First-principles data

* tetragonal Co4Pt5Zn intermetallic (space group P4/mmm), Fe_Pt defect (site 1 of 3), 10% Fe: DFT (r2SCAN) (remark: doubtful: differences from other cells or methods may come from unequal k-meshes, smearings or other settings) total spin magnetic moment of the cell 21.95 μ_B
* Zn3Ga2Ge3N8 (space group P-4), neutral Ge vacancy (site 2 of 2), 32-atom cell: DFT (r2SCAN) total spin magnetic moment of the cell 4 μ_B, largest on-site spin moment 0.611 μ_B